At the DFT (r2SCAN) level, the WRhPt(100) surface [I4mm] (4.1 Å film) shows a surface energy of 2.7 J/m².
According to DFT (r2SCAN), the Ca3Mg4Sc(110) surface [P4/mmm] (5.3 Å film) has a mean distance to the nearest neighbour of 3.172 Å, a distance between the film's outermost nuclei of 4.304 Å and a shortest distance between two atoms of 2.933 Å.
According to hybrid DFT (HSE06), the BaLaNO(010) surface [Pca21] (8.6 Å film) has a surface energy of 0.4 J/m².
According to sX-LDA, Hf3Zr2S5Se5 [Cm] has a calculated band gap of 0.9 eV.
According to DFT (r2SCAN), the (110) surface of La2AuCu [Pmn21] (7.9 Å film) has a mean distance to the nearest neighbour of 2.883 Å, a distance between the film's outermost nuclei of 6.967 Å and a shortest distance between two atoms of 2.654 Å.
According to PET-OMat-S (machine-learned potential), NaLa2TlSe4 [P2/m] has a formation energy of -1.6 eV per atom.
At the DFT (PBEsol) level, the (11-20) surface of MgCd3S2Se2 [R3m] (8.4 Å film) shows an electron affinity of 4.2 eV.
At the DFT (PBEsol) level, C15 uranium dialuminide shows a density of states within about 0.4 eV of the Fermi level of 1.806 states/eV per atom, a spin polarisation near the Fermi level of 41.55 % and a largest spin moment on one atom of 1.948 μB.
According to HISS, a (11-20) film of HgSnBi2 (about 9 Å thick ({110} on the underlying cubic axes), with Cd for the outermost Hg) (remark: doubtful) has a density of states within about 0.2 eV of the Fermi level of 0.475 states/eV per atom.
At the hybrid DFT (HSE06) level, Sr3ZnIn [Cmcm] (remark: doubtful: it includes the strain energy of another functional's geometry) shows a formation energy of -0.3 eV per atom.
At the DFT (PBEsol) level, neutral antisite aluminum on the boron sublattice in ScAl2B6 [P6/mmm] (54-atom cell, from the pure elements) shows a formation energy of 4.1 eV.
At the DFT (r2SCAN) level, Ga substituting for Zn in Pd9CuZn2 [P4/mmm] (1 in 8) shows a density of states within about 0.4 eV of the Fermi level of 0.801 states/eV per atom.
At the DFT-LDA level, the (100) surface of Pu2Rh2In [P4/mbm] (7.4 Å film) (remark: doubtful: it includes the strain energy of another functional's geometry) shows a surface energy of 1.6 J/m².
At the mBEEF level, the (001) surface of ZrPdSb [Pnma] (4.0 Å film) shows a work function of 4.0 eV.
At the SCAN+rVV10 level, a (10-10) slab of Ca2Ag (about 7 Å thick, with La for the outermost Ca) shows a work function of 2.9 eV.
According to DFT (PBEsol), TiMo2NbC4 [C2/m] has a lowest optical phonon at the zone centre (negative if imaginary) of 109.2 cm⁻¹.